DFT results

| Crystal | Space group | Functional | Volume [Å³/atom] |
|---|---|---|---|
| SnZnCaBa | F-43m | PBEsol | 30.2 |